DFT results

When a neutral Cr vacancy in TbCrTeO6 (P-31c) is calculated with r2SCAN+U (remark: 4f moments left out), the vacancy-induced change in total magnetic moment is 2 μB.
We ran r2SCAN on neutral V$_{\mathrm{S}}$ in TlCu$_{2}$TaS$_{4}$ (Ama2) and found that its vacancy-induced change in total magnetic moment is 0.00 μB.
When a neutral Sb vacancy in La3RhSb (Pnma) is calculated with r2SCAN+rVV10, the vacancy-induced change in total magnetic moment is 0.00 μB.
We ran HSE06 on neutral V$_{\mathrm{Te}}$ in CuMgInTe$_{3}$ (C222$_{1}$) and found that its vacancy-induced change in total magnetic moment is 0.00 μB.
When neutral V$_{\mathrm{Al}}$ in ordered Ga$_{0.5}$Al$_{0.5}$N (Pna2$_{1}$) is calculated with r2SCAN, the vacancy-induced change in total magnetic moment is 3 μB.
We ran r2SCAN+rVV10 on a neutral Te vacancy in K2AgTaTe4 (Fddd) and found that its vacancy-induced change in total magnetic moment is 0.00 μB.
When neutral V$_{\mathrm{Al}}$ in SrLaAlO$_{4}$ (I4mm) is calculated with r2SCAN, the vacancy-induced change in total magnetic moment is 1 μB.
When neutral V$_{\mathrm{O}}$ in Sr$_{3}$Ir$_{2}$O$_{7}$ (P2/c) is calculated with r2SCAN, the vacancy-induced change in total magnetic moment is 0.00 μB.
When neutral V$_{\mathrm{Ba}}$ in Ba$_{2}$AuBi (Fm-3m) is calculated with r2SCAN+rVV10, the vacancy-induced change in total magnetic moment is 0.00 μB.
We ran r2SCAN on a neutral In vacancy in Sr3Pt4In4 (Immm) and found that its vacancy-induced change in total magnetic moment is 0.00 μB.
When neutral V$_{\mathrm{Cu}}$ in stannite-type Cu$_{2}$ZnSiTe$_{4}$ is calculated with r2SCAN+rVV10, the vacancy-induced change in total magnetic moment is 0.00 μB.
We ran r2SCAN on neutral V$_{\mathrm{Rh}}$ in Sc$_{4}$Rh$_{7}$Ge$_{6}$ (Im-3m) and found that its vacancy-induced change in total magnetic moment is 0.00 μB.
When a neutral Fe vacancy in FeB2 (Pnma) is calculated with r2SCAN, the vacancy-induced change in total magnetic moment is 0.00 μB.
We ran r2SCAN+U on neutral V$_{\mathrm{Ni}}$ in inverse spinel NiFe$_{2}$O$_{4}$ (Imma) and found that its vacancy-induced change in total magnetic moment is -4 μB.
We ran r2SCAN on neutral V$_{\mathrm{N}}$ in SrLaN$_{2}$ (C2/m) and found that its vacancy-induced change in total magnetic moment is 1.02 μB.
When neutral V$_{\mathrm{Sr}}$ in SrPdIn$_{2}$ (Cmcm) is calculated with r2SCAN, the vacancy-induced change in total magnetic moment is 0.00 μB.
When neutral V$_{\mathrm{Ta}}$ in CaTa$_{2}$O$_{6}$ (Pnma) is calculated with r2SCAN, the vacancy-induced change in total magnetic moment is 1 μB.
When a neutral N vacancy in Sc2ZnN (P4/nmm) is calculated with r2SCAN, the vacancy-induced change in total magnetic moment is 0.40 μB.
When neutral V$_{\mathrm{O}}$ in Na$_{3}$Sr$_{2}$TaO$_{6}$ (C2/m) is calculated with r2SCAN, the vacancy-induced change in total magnetic moment is 0.00 μB.
We ran r2SCAN+rVV10 on neutral V$_{\mathrm{Bi}}$ in BiGe$_{4}$Te$_{5}$ (Immm) and found that its vacancy-induced change in total magnetic moment is 0.00 μB.
We ran r2SCAN on a neutral C vacancy in VMoC (P3m1) and found that its vacancy-induced change in total magnetic moment is 0.00 μB.
We ran r2SCAN+D4 on neutral V$_{\mathrm{Te}}$ in BiGeTe$_{3}$ (R-3) and found that its vacancy-induced change in total magnetic moment is 0.00 μB.
When neutral V$_{\mathrm{Cu}}$ in LaCu$_{4}$Ag (Cmmm) is calculated with r2SCAN, the vacancy-induced change in total magnetic moment is 0.00 μB.
We ran r2SCAN on neutral V$_{\mathrm{Te}}$ in Sc$_{6}$GeTe$_{5}$ (C2/m) and found that its vacancy-induced change in total magnetic moment is 0.00 μB.